DFT results

uncovered (111) face of rhodium, C atom (in C2H5; bonded to 2 H and C, and to 2 Rh of the surface; one of 2 alike) of reacted GaEt3 (split into C2H5Ga (on Rh) and 2 × C2H5 (on Rh)), surface coverage 1.01 nm⁻² / RPBE ΔSCF on r2SCAN+rVV10 geometries (remark: its lab check passed, but had no case like this; other products may be lower) / carbon 1s electron binding energy below the Fermi level after calibration against a single experimental peak: 283.94 eV
a-SiO2 (4.1 OH/nm²), reaction O-H* + HfCp2Cl2 → O-Hf(C5H5)2Cl* + HCl (HfCp2Cl2 = dichlorobis(cyclopentadienyl)hafnium) at a full inhibitor layer of bis(dimethylamino)dimethylsilane (bound by SiMe2(NMe2)2 + H* → SiC4H12N* + C2H7N; 2.1 per nm²), less one molecule per cell,, 1.45 nm² supercell / r2SCAN+rVV10 (remark: one patch of a glass that a learned potential made; the reference layer relaxed to a lower form; the slab has a lower form) / d(H–Cl) of the reacting pair at the TS: 1.72 Å / d(Hf–O) of the reacting pair at the TS: 2.23 Å / d(O–H) of the reacting pair at the TS: 1.06 Å / d(Hf–Cl) of the reacting pair at the TS: 3.14 Å
gas-phase ion-pair dissociation e⁻ + InHI → InH⁺ + I⁻ + e⁻ / ωB97M-V//ωB97X-D3(BJ) (remark: not checked against measurements) / reaction threshold energy from thermochemistry at 0 K: 6.64 eV
aqueous cleavage of the Si-Si bond of SiH(OSiH3)2-SiH3 (a cluster model of silicon's native oxide) by water, 3 additional explicit water molecules, pure water, associative mechanism / ωB97M-V/SMD//B3LYP-D4 (remark: this method missed its lab check; in ωB97M-V/SMD it lies below a neighboring minimum, so is no barrier from that side) / ΔG(separated reactants → TS3) at 25 °C with 2 H transfers in TS3: 60.9 kJ/mol
cubic silicon (Fd-3m), S interstitial at the 90° Shockley partial dislocation, Burgers vector 1/6⟨112⟩, line along ⟨110⟩, glide plane (111), core structure: glide set, with the double-period reconstruction, one defect per 15.4 Å of line / HSE06 on r2SCAN geometries (remark: not checked against measurements) / equilibrium charge state q at the dislocation core for EF = E_VBM + Eg/2: 0.00 e / lowest-formation-energy charge state in the bulk crystal, EF at midgap: 0.00 e
SiH3Cl adsorbed on Si/Ti-terminated C54-TiSi2(131) (axes a < b < c) / r2SCAN+rVV10//rev-vdW-DF2 (remark: the same calculation in rev-vdW-DF2 missed its lab check; some starts fell apart, so it may be short-lived) / E_ads (negative if bound): -1.61 eV / formation energy taking SiH4(g), HCl(g) and H2(g) as reference states: -2.40 eV
Al_i in amorphous Na2Si2O5, q = +3, mean over supercells / DFT (r2SCAN) (remark: a learned potential made the glass) / q_Bader(Al) at the starting point of migration: 2.59 e / total magnetization at the starting point of the migration path: 0 μB / shortest interatomic distance to Al in the initial state of migration: 1.73 Å / host strain energy at the start of the migration path: 7.91 eV
a free-standing (112) film of 8 cation layers cut from tetragonal (P42/nmc) ZrO2, indexed on a 3.6 × 3.6 × 5.2 Å cell, with 1 H2O taken up on each face per 37 Å² cell / r2SCAN+rVV10 (remark: not checked against measurements; it may have no barrier to the lower form; only metastable) / energy above the monoclinic bulk (space group P21/c), with H2O referenced to the free molecule at 0 K: 322.9 meV per cation / E − E_min (E_min: lowest energy found for this film): 9 meV per cation
gas-phase electron-impact dissociative ionization e + CrO2F → CrOF⁺ + O + 2e / ωB97M-V//ωB97X-D3(BJ) (remark: not checked against measurements; unsure, as CCSD(T) disagrees) / reaction threshold energy from thermochemistry at 0 K: 13.63 eV
clean (110) facet of Mo, bis(cyclopentadienyl)dihydridomolybdenum adsorbed on a full inhibitor layer of acetic acid (bound by AcOH → C2H3O* + O* + ½ H2; 3.9 per nm²), 1.54 nm² supercell / rev-vdW-DF2//r2SCAN+rVV10 (remark: not checked against measurements) / adsorption energy for molecular (undissociated) adsorption, negative if favourable: 0.03 eV
a-Al2O3 (7.2 OH/nm²), reaction Mo(CO)6 → Mo(CO)5* + CO at a full inhibitor layer of acetylacetone (enol) (bound by Hacac + OH* → C5H7O2* + H2O; 3.6 per nm²), less one molecule per cell,, 1.11 nm² supercell / ωB97M-V//r2SCAN+rVV10 (remark: not checked against measurements; one patch of a glass that a learned potential made; the slab has a lower form) / ΔETS (vs. separated reactants): 0.99 eV / ETS − EIS, with the adsorbed state as initial state (IS): 1.53 eV / energy change of reaction from isolated reactants to adsorbed products: 0.71 eV / ΔE_rxn (separated reactants → separated products): 0.56 eV
cyclo[CH2CH2CH2CH2CH] adsorbed on Mo/Si-terminated tetragonal MoSi2(110) / r2SCAN+rVV10//rev-vdW-DF2 (remark: the same calculation in rev-vdW-DF2 missed its lab check) / ΔE_form (ref. CH4(g) and H2(g)): 3.90 eV
bare Cu(111), reaction HfCp(NMe2)3 → C11H22HfN3* + H* (by C-H scission; HfCp(NMe2)3 = (cyclopentadienyl)tris(dimethylamido)hafnium) at a full inhibitor layer of benzenethiol (bound by PhSH → C6H5S* + ½ H2; 5.4 per nm²), less one molecule per cell,, 1.48 nm² cell, gas at 10 Pa / transition-state theory on rev-vdW-DF2//r2SCAN+rVV10 (remark: not checked against measurements; a higher saddle may lie on the way; a product has no bond to the surface, and might desorb; a surface atom is drawn up, over an unknown barrier; an unconfirmed saddle; with estimated vibrations) / log10(net TOF / s⁻¹) at 150 °C, without competing reactions: -29.9 / log10(net TOF / s⁻¹) at 250 °C, without competing reactions: -24.7 / log10(net TOF / s⁻¹) at 350 °C, without competing reactions: -21.1
gas-phase dissociation GeCl3(OEt) → GeCl3 + OEt / PBE0-D3(BJ)//ωB97X-D3(BJ) (remark: not checked against measurements; a structure keeps a stray imaginary mode) / bond strength (BDE, 0 K): 3.40 eV
gaseous YCl2(NEtMe), name: dichloro(ethylmethylamido)yttrium / ωB97X-D3(BJ) / q_Hirshfeld(Y): 0.82 e / q_Hirshfeld per Cl atom: -0.33 e / NMeEt ligand charge (Hirshfeld): -0.17 e
amorphous HfO2 network, one Ar atom, diffusion bottleneck of a single cell, in an Hf5O5 ring, centered 1.59 Å from the closest atom of the guest-free glass, closest contact d(Ar–O) = 2.48 Å / r2SCAN on r2SCAN+rVV10 geometries (remark: not checked against measurements; a learned potential made the glass; bonds of the glass change; a lower path may be missing) / Ea for permeation (highest transition state on the easiest route through the glass vs. the free gas): 5.70 eV / percolation barrier for diffusion through the glass, measured from the deepest site: 3.22 eV